DFT results

An O atom (bonded to 3 In and 1 Zn; 3.86 Å from the defect) at an O vacancy holding two H (charge 0; as two H on metals; the missing O was bonded to 4 In; nearest metals In at 1.7 Å, In at 2.4 Å, In at 2.4 Å, In at 2.8 Å and Zn at 3.7 Å) in amorphous ternary oxide containing indium and zinc in a mole ratio of 2 to 1 was studied in r²SCAN (remark: such values missed their lab check; a learned potential made the glass; includes a lasting rearrangement of the glass), where its C_Q(¹⁷O) equals 3.46 MHz and its asymmetry parameter η of the electric field gradient tensor equals 0.77.

An O atom (bonded to 2 In and 1 Ga; 2.95 Å from the defect) at an O vacancy (charge 0; the missing O was bonded to 3 In and 1 Ga; nearest metals In at 1.7 Å, Ga at 1.8 Å, In at 2.2 Å, In at 2.6 Å and Ga at 3.0 Å) in amorphous ternary oxide containing indium and gallium in a mole ratio of 1 to 1 was studied in r²SCAN (remark: such values missed their lab check; a learned potential made the glass), where its C_Q(¹⁷O) equals 4.14 MHz and its asymmetry parameter η of the electric field gradient tensor equals 0.46.

Within r²SCAN, an O atom (bonded to 1 In and 2 Ga at 1.87 to 2.21 Å) in amorphous oxide with a metal composition of In:Ga:Zn = 3:2:1 (no defects, quench #7) (remark: such values missed their lab check; a learned potential made the glass) is found to have a C_Q(¹⁷O) of 5.68 MHz and an asymmetry parameter η of the electric field gradient tensor of 0.69.

An O atom (bonded to 1 In, 2 Ga and 1 Zn; 2.99 Å from the defect) at an O vacancy with one H 2.9 Å away (charge -1; as H on metal; the missing O was bonded to 3 In; the metals nearest to the vacant site are In at 1.9 Å, In at 1.9 Å, In at 2.0 Å, Zn at 2.9 Å and Ga at 3.5 Å) in amorphous InGaZnO4 (cooled at 3 K/ps) was studied in r²SCAN (remark: such values missed their lab check; a learned potential made the glass; metals trap two of the electrons, and in HSE06 such forms are almost never as stable as charge +1; includes a lasting rearrangement of the glass), where its C_Q(¹⁷O) equals -2.21 MHz and its asymmetry parameter η of the electric field gradient tensor equals 0.41.

An O atom (bonded to 2 In and 1 Ga; 2.85 Å from the defect) at an O vacancy (charge +2; the missing O was bonded to 2 In, 1 Ga and 1 Zn; nearest metals In at 2.3 Å, Zn at 2.3 Å, In at 2.9 Å, Ga at 2.9 Å and Ga at 3.4 Å) in amorphous oxide with a metal composition of In:Ga:Zn = 2:3:1 was studied in LAK on r²SCAN geometries (remark: such values missed their lab check; a learned potential made the glass), where its C_Q(¹⁷O) equals 4.64 MHz.

Within r²SCAN, an O atom (bonded to 3 In and 1 Zn; 3.60 Å from the defect) at an O vacancy holding one H (charge -1; as H on metal; the missing O was bonded to 1 In and 3 Zn; nearest metals Zn at 1.6 Å, Zn at 1.9 Å, In at 2.1 Å, Zn at 2.5 Å and Zn at 3.1 Å) in amorphous ternary oxide containing indium and zinc in a mole ratio of 1 to 5 (remark: such values missed their lab check; a learned potential made the glass; it may ionize in a larger cell; metals trap two of the electrons, and in HSE06 such forms are almost never as stable as charge +1) is found to have a C_Q(¹⁷O) of 2.97 MHz and an asymmetry parameter η of the electric field gradient tensor of 0.14.

Within r²SCAN, an O atom (bonded to 1 In and 3 Zn; 3.16 Å from the defect) at an O vacancy (charge 0; the missing O was bonded to 1 In and 3 Zn; nearest metals Zn at 1.6 Å, Zn at 1.8 Å, Zn at 1.8 Å, In at 2.6 Å and Zn at 3.1 Å) in amorphous ternary oxide containing indium and zinc in a mole ratio of 1 to 3 (remark: such values missed their lab check; a learned potential made the glass) is found to have a C_Q(¹⁷O) of 4.05 MHz and an asymmetry parameter η of the electric field gradient tensor of 0.65.

Within r²SCAN, an O atom (bonded to 2 Ga and 1 Zn; 2.78 Å from the defect) at an O vacancy (charge 0; the missing O was bonded to 2 Ga and 1 Zn; nearest metals Ga at 1.5 Å, Ga at 1.7 Å, Zn at 2.6 Å, Zn at 3.2 Å and Ga at 3.6 Å) in amorphous ternary oxide containing gallium and zinc in a mole ratio of 2 to 1 (remark: such values missed their lab check; a learned potential made the glass) is found to have a C_Q(¹⁷O) of 5.82 MHz and an asymmetry parameter η of the electric field gradient tensor of 0.33.

Within LAK on r²SCAN geometries, an O atom (bonded to 2 In and 1 Ga; 3.02 Å from the defect) at an O vacancy (charge 0; the missing O was bonded to 4 In; nearest metals In at 1.6 Å, In at 2.2 Å, In at 2.2 Å, In at 2.6 Å and In at 3.6 Å) in amorphous ternary oxide containing indium and gallium in a mole ratio of 2 to 1 (remark: such values missed their lab check; a learned potential made the glass) is found to have a C_Q(¹⁷O) of 4.07 MHz.

Within r²SCAN, an O atom (bonded to 1 In, 2 Ga and 1 Zn; 3.56 Å from the defect) at interstitial H (charge +1; as a hydroxyl; nearest metals Ga at 2.3 Å, In at 2.6 Å, Ga at 2.8 Å, Ga at 2.8 Å and Ga at 2.9 Å) in amorphous oxide with a metal composition of In:Ga:Zn = 1:2:1 (remark: such values missed their lab check; a learned potential made the glass) is found to have a C_Q(¹⁷O) of 3.16 MHz and an asymmetry parameter η of the electric field gradient tensor of 0.74.

An O atom (bonded to 1 Ga and 3 Zn; 3.36 Å from the defect) at interstitial H (charge -1; as a hydroxyl; nearest metals Ga at 2.5 Å, Zn at 2.6 Å, Zn at 2.7 Å, Zn at 2.8 Å and Ga at 2.8 Å) in amorphous ternary oxide containing gallium and zinc in a mole ratio of 1 to 2 was studied in HSE06 on r²SCAN geometries (remark: such values missed their lab check; a learned potential made the glass; metals trap two of the electrons, and in HSE06 such forms are almost never as stable as charge +1), where its C_Q(¹⁷O) equals 3.32 MHz.

An O atom (neighbours Ga at 1.88 Å (which has 4 O), Ga at 1.93 Å (4 O), In at 2.12 Å (6 O); 2.1 Å from the defect) at an O vacancy (charge +2; the missing O was bonded to 3 In and 1 Ga; nearest metals Ga at 2.3 Å, In at 2.3 Å, In at 2.4 Å, In at 2.7 Å and Ga at 2.9 Å) in amorphous ternary oxide containing indium and gallium in a mole ratio of 1 to 2 was studied in LAK on r²SCAN geometries (remark: such values missed their lab check; a learned potential made the glass), where its C_Q(¹⁷O) equals 3.77 MHz and its asymmetry parameter η of the electric field gradient tensor equals 0.34.

Within HSE06 on r²SCAN geometries, an O atom (bonded to 3 Ga; 3.45 Å from the defect) at interstitial H (charge -1; as H on metal; nearest metals Ga at 1.5 Å, Ga at 2.7 Å, Ga at 2.8 Å, Ga at 2.9 Å and Ga at 3.1 Å) in amorphous In-Ga oxide (In:Ga = 1:5) (remark: such values missed their lab check; a learned potential made the glass; usually not the lowest form at this charge) is found to have a C_Q(¹⁷O) of 5.13 MHz.

Within r²SCAN, an O atom (bonded to 2 In and 1 Zn; 3.04 Å from the defect) at an O vacancy (charge +2; the missing O was bonded to 2 In, 1 Ga and 1 Zn; nearest metals In at 1.9 Å, Ga at 2.0 Å, In at 2.6 Å, In at 2.9 Å and Zn at 3.2 Å) in amorphous oxide with a metal composition of In:Ga:Zn = 3:1:2 (remark: such values missed their lab check; a learned potential made the glass; includes a lasting rearrangement of the glass) is found to have a C_Q(¹⁷O) of 4.29 MHz and an asymmetry parameter η of the electric field gradient tensor of 0.12.

An O atom (bonded to 2 Ga and 1 Zn; 3.55 Å from the defect) at interstitial H (charge +1; as a hydroxyl; nearest metals Ga at 2.4 Å, Zn at 2.6 Å, In at 3.0 Å, Ga at 3.1 Å and Zn at 3.3 Å) in amorphous oxide with a metal composition of In:Ga:Zn = 1:3:2 was studied in HSE06 on r²SCAN geometries (remark: such values missed their lab check; a learned potential made the glass), where its C_Q(¹⁷O) equals -3.86 MHz.

An O atom (bonded to 2 Ga and 1 Zn; 3.33 Å from the defect) at an O vacancy holding two H (charge +2; as one H on metal and a hydroxyl; the missing O was bonded to 2 Ga and 1 Zn; nearest metals Ga at 1.9 Å, Ga at 2.2 Å, Zn at 2.6 Å, Ga at 3.0 Å and Ga at 3.6 Å) in amorphous In-Ga-Zn oxide (In:Ga:Zn = 1:4:1) was studied in LAK on r²SCAN geometries (remark: such values missed their lab check; a learned potential made the glass), where its C_Q(¹⁷O) equals 5.49 MHz.

An O atom (neighbours Ga at 1.85 Å (which has 4 O), Ga at 1.94 Å (5 O), Ga at 2.05 Å (5 O); 2.5 Å from the defect) at an O vacancy (charge +2; the missing O was bonded to 3 Ga; nearest metals Ga at 2.2 Å, Ga at 2.5 Å, Ga at 2.5 Å, Ga at 3.0 Å and Ga at 3.6 Å) in amorphous Ga2O3 was studied in r²SCAN (remark: such values missed their lab check; a learned potential made the glass), where its C_Q(¹⁷O) equals -5.54 MHz and its asymmetry parameter η of the electric field gradient tensor equals 0.88.

Within LAK on r²SCAN geometries, an O atom (bonded to 2 In and 2 Zn; 3.19 Å from the defect) at interstitial H (charge +1; as a hydroxyl; nearest metals Zn at 2.5 Å, In at 2.5 Å, Ga at 2.7 Å, In at 2.7 Å and In at 2.9 Å) in amorphous oxide with a metal composition of In:Ga:Zn = 2:1:1 (remark: such values missed their lab check; a learned potential made the glass; includes a lasting rearrangement of the glass) is found to have a C_Q(¹⁷O) of 2.15 MHz.

Within HSE06 on r²SCAN geometries, an O atom (bonded to 1 In and 3 Zn; 2.98 Å from the defect) at an O vacancy holding one H (charge -1; as H on metal; the missing O was bonded to 2 In and 2 Zn; nearest metals In at 1.9 Å, Zn at 2.1 Å, Zn at 2.1 Å, In at 2.2 Å and Zn at 3.5 Å) in amorphous ternary oxide containing indium and zinc in a mole ratio of 1 to 2 (remark: such values missed their lab check; a learned potential made the glass; it may ionize in a larger cell; metals trap two of the electrons, and in HSE06 such forms are almost never as stable as charge +1; the sign means little, as η is near 1) is found to have a C_Q(¹⁷O) of -1.79 MHz.

An O atom (bonded to 4 In at 2.07 to 2.31 Å) in amorphous ternary oxide containing indium and zinc in a mole ratio of 5 to 1 (no defects, quench #6) was studied in r²SCAN (remark: such values missed their lab check; a learned potential made the glass), where its C_Q(¹⁷O) equals -2.17 MHz and its asymmetry parameter η of the electric field gradient tensor equals 0.74.

An O atom (bonded to 3 In and 1 Zn; 3.62 Å from the defect) at an O vacancy (charge +2; the missing O was bonded to 4 In; nearest metals In at 2.0 Å, In at 2.2 Å, In at 2.3 Å, In at 2.3 Å and Ga at 3.4 Å) in amorphous In-Ga-Zn oxide (In:Ga:Zn = 10:1:1) was studied in LAK on r²SCAN geometries (remark: such values missed their lab check; a learned potential made the glass; the sign means little, as η is near 1), where its C_Q(¹⁷O) equals 2.56 MHz.

An O atom (bonded to 2 Ga and 1 Zn; 3.78 Å from the defect) at an O vacancy holding one H (charge +1; as H on metal; the missing O was bonded to 1 In, 1 Ga and 2 Zn; nearest metals Zn at 1.9 Å, Zn at 2.0 Å, Ga at 2.4 Å, In at 2.4 Å and Zn at 2.9 Å) in amorphous oxide with a metal composition of In:Ga:Zn = 1:3:6 was studied in r²SCAN (remark: such values missed their lab check; a learned potential made the glass), where its C_Q(¹⁷O) equals 5.71 MHz and its asymmetry parameter η of the electric field gradient tensor equals 0.70.

An O atom (bonded to 2 In and 2 Zn; 3.97 Å from the defect) at an O vacancy holding one H (charge +1; as H on metal; the missing O was bonded to 3 In and 1 Zn; nearest metals Zn at 1.8 Å, In at 2.2 Å, In at 2.3 Å, In at 2.8 Å and In at 2.9 Å) in amorphous ternary oxide containing indium and zinc in a mole ratio of 1 to 1 was studied in r²SCAN (remark: such values missed their lab check; a learned potential made the glass), where its C_Q(¹⁷O) equals 2.75 MHz and its asymmetry parameter η of the electric field gradient tensor equals 0.59.

Within r²SCAN, an O atom (bonded to 3 In and 1 Zn; 3.66 Å from the defect) at an O vacancy holding one H (charge -1; as H on metal; the missing O was bonded to 2 In and 2 Zn; nearest metals Zn at 1.9 Å, In at 2.2 Å, In at 2.3 Å, Zn at 2.3 Å and Zn at 3.0 Å) in amorphous In-Ga-Zn oxide (In:Ga:Zn = 3:1:1) (remark: such values missed their lab check; a learned potential made the glass; it may ionize in a larger cell; metals trap two of the electrons, and in HSE06 such forms are almost never as stable as charge +1; the sign means little, as η is near 1) is found to have a C_Q(¹⁷O) of -2.02 MHz and an asymmetry parameter η of the electric field gradient tensor of 0.94.